{"formula": "clean (110) surface of In0.5Ga0.5As", "case": "C atom (bonded to 3 F and C; one of 2 alike) of intact adsorbed hexafluoroacetylacetone (enol), areal coverage of 0.69 per square nanometer", "xc": "r2SCAN+rVV10", "remark": "the alloy is an ordered stand-in", "shortest C-F bond distance [Å]": 1.34, "longest C–F bond length [Å]": 1.37, "bond distance R(C–C) [Å]": 1.52, "perpendicular height above the outermost heavy atom of the adsorbate-free substrate [Å]": 2.3}
{"formula": "H-capped Si(110) with H bonded 1:1 to the top-layer Si atoms", "case": "C atom (in C5H3F6O2; bonded to 3 F and C; one of 2 alike) of reacted hexafluoroacetylacetone (enol) (turned into C5H3F6O2 (with H from the slab, on Si)), areal coverage of 0.80 per square nanometer", "xc": "r2SCAN+rVV10", "remark": "other products may be lower", "shortest C-F bond distance [Å]": 1.34, "longest C–F bond length [Å]": 1.35, "bond distance R(C–C) [Å]": 1.53, "perpendicular height above the outermost heavy atom of the adsorbate-free substrate [Å]": 3.6}
{"formula": "hydroxylated wurtzite ZnO(10-10) with 3.0 terminal OH, 3.0 bridging OH and 3.0 H2O per nm²", "case": "C atom (in C5HF6O2; bonded to 3 F and C; one of 2 alike) of reacted hexafluoroacetylacetone (enol) (split into C5HF6O2 (on Zn) and H (on O)), areal coverage of 0.75 per square nanometer", "xc": "r2SCAN+rVV10", "remark": "other products may be lower", "shortest C-F bond distance [Å]": 1.34, "longest C–F bond length [Å]": 1.35, "bond distance R(C–C) [Å]": 1.54, "perpendicular height above the outermost heavy atom of the adsorbate-free substrate [Å]": 2.3}